Simulation summary

## TlFe2AuBr8 in P-1
r²SCAN+U+rVV10 results
magnitude of the Fe spin magnetic moment with spin-orbit coupling: 3.86 μB

## NiNpF$_6$ in Fm$\bar{3}$m, no. 225
r²SCAN+U results
cell volume per atom: 18.1 Å³/atom

## TiPd$_4$Al$_5$ in P4/mmm, no. 123
r2SCAN meta-GGA results
Ti 3d electron count per atom (filled states): 3.0
occupied Ti 3d band center relative to the Fermi level: -1.33 eV
Pd 4d electron count per atom (filled states): 9.4
occupied Pd 4d band center relative to the Fermi level: -4.16 eV
Al 3p electron count per atom (filled states): 2.2
occupied Al 3p band center relative to the Fermi level: -3.99 eV

## Y$_2$ThSi$_4$ in Immm, no. 71
r2SCAN meta-GGA results
spectral width of the hyperbolic regime: 0.00 eV
absorptive part ε$_2$ of the interband dielectric function averaged from 800 to 2500 nm: 35